When Ga2SeS (P2/m, No. 10) is calculated with r²SCAN+rVV10, the volume is 23.4 Å³/atom. We ran r²SCAN+rVV10 on Cs4Na2Y2(O2)F10 (Immm, No. 71) and found that its calculated band-gap energy is 3.60 eV. When Sc2SeS (R3m) is calculated with PBEsol, the volume is 18.3 Å³/atom. When the Li-Al compound LiAl7 (Fm-3m, No. 225) is calculated with PBEsol, the ωln is 25.6 meV, the London penetration depth λL in the clean limit is 26 nm, the clean-limit coherence length is 1890 nm and the twice the first moment of the Eliashberg function α²F(ω) is 346 meV². When Co3Be4B2 (P-62m) is calculated with r2SCAN, the net magnetic moment μ is 0.00 μB/atom. We ran Boltzmann equation in r²SCAN on barium ruthenium oxide (Ba3Ru2O10) (Cm, No. 8) (remark: without scattering by spins) and found that its κL anisotropy (max/min) at 300 K from the r²SCAN phonon BTE is 1.15, its smallest principal value of the lattice thermal conductivity tensor at 300 K from the Boltzmann transport equation with r²SCAN is 0.58 W m-1 K-1 and its mean κ_lat at T = 300 K obtained by solving the phonon Boltzmann equation with r2SCAN force constants is 0.62 W m-1 K-1. When KBa2GaO4 (Pnma) is calculated with r2SCAN, the volume is 17.7 Å³/atom. We ran HSE06 on scandium tantalate (ScTaO4) (I41/a, No. 88) and found that its calculated Eg (direct) is 5.80 eV and its calculated E_gap with SO coupling is 5.48 eV. When barium titanium tantalum oxide (Ba4TiTa3O12) (P4/mmm, No. 123) is calculated with r²SCAN, from the optical spectrum, the plasma frequency of the conduction electrons is 3.76 eV. We ran r²SCAN+rVV10 on indium aluminum antimonide (In2Al3Sb5) (C2221, No. 20) and found that its density ρ is 4.89 g/cc, its signed distance to the hull of all other phases (positive above) is 2 meV/atom and its cohesive energy per atom is 3.27 eV atom⁻¹. When cesium cadmium gallium telluride (Cs3CdGaTe4) (P212121, No. 19) is calculated with HSE06, the volume is 47.0 Å³/atom. When orthorhombic tin selenide (Pnma, No. 62) is calculated with r2SCAN, the formation energy per atom is -0.45 eV atom⁻¹. When it is measured, the formation enthalpy is -94.1 kJ/mol (298 K). We ran Boltzmann equation in the hybrid HSE06 on magnesium nickel oxide (MgNiO2) (R-3m, No. 166) (temperature: 300) and found that its mean ratio of phonon linewidth to phonon frequency at 300 K from the Boltzmann equation with HSE06 force constants is 1.18 % and its off-diagonal fraction κOD/κL at 300 K from phonon Boltzmann transport at the HSE06 level is 1.15 %. When NiSb2 (Pnnm) (double counting: fixed, kelvin: 600, wavelength: 633) is calculated with r²SCAN+DMFT at 600 K with no U on the anions and a fixed double counting, the energy gap of the paramagnetic phase in the DMFT optical-response calculation is 0.0 eV, the DMFT-calculated reflectivity R at λ = 633 nm is 64 %, the α(633 nm) from DMFT is 87.3 per μm, the DMFT optical spectral weight below 0.5 eV relative to band theory is 107 %, the DMFT solar absorptance of a flat metal surface is 36 % and the DMFT-calculated visible light transmission (VLT) through a 10 nm metal layer is 14 %. When MgCoRhS4 (Imma) is calculated with HSE06, the calculated Eg (direct) is 2.18 eV and the calculated E_gap with SO coupling is 2.03 eV. When potassium tin niobium oxide (K4Sn3Nb8O24) (R3m, No. 160) is calculated with r²SCAN, from the Fermi surface, the mean plasma frequency is 2.35 eV. We ran r2SCAN on copper zinc carbide (CuZn3C2) (P3m1, No. 156) and found that its formation energy per atom is 0.06 eV atom⁻¹. When the Zr-Pt compound ZrPt3 (R-3m, No. 166) is calculated with r²SCAN+rVV10, the rigidity modulus is 107 GPa and the Young's modulus of elasticity is 280 GPa. When the (201) surface of hauerite (MnS2) (Pa-3) is calculated with r2SCAN, the surface energy σ is 0.59 J/m². We ran HSE06 on Cs2I4O11 (P21, No. 4) and found that its formation energy per atom is -0.57 eV atom⁻¹. We ran r2SCAN on Be3Ti4N6 (P-6m2) and found that its density ρ is 4.53 g/cc, its cohesive energy per atom is 6.13 eV atom⁻¹ and its D(EF) is 0.241 per eV per atom. When a (20-1) slab of Ni-Cu-Al compound NiCu4Al5 (C2/m, No. 12) (ISPIN = 1) is calculated with r2SCAN, the surface energy σ is 1.63 J/m². We ran r²SCAN+rVV10 on a (110) slab of In-Pb-Bi compound InPb2Bi (P4/mmm, No. 123) and found that its surface energy σ is 0.48 J/m². When LiGa2AsTe2 (Cmc21, No. 36) is calculated with r²SCAN+rVV10, the net magnetic moment μ is 0.00 μB/atom.